Calculated properties

Formula; Case; Method; log₁₀ of the forward rate constant k_f (s⁻¹) at 200 °C; log₁₀ of the forward rate constant k_f (s⁻¹) at 300 °C; log₁₀ of the forward rate constant k_f (s⁻¹) at 400 °C; 300 °C reverse rate constant per site at unit coverages, log10(k/s⁻¹)
reaction dmap* → CH3N(CH3)CH2C(CH3)O* + H* on Al/Ni-terminated NiAl(110); dmap: 1-dimethylamino-2-propoxide; harmonic transition-state theory on RPBE//rev-vdW-DF2; 0.6; 2.8; 4.3; 9.3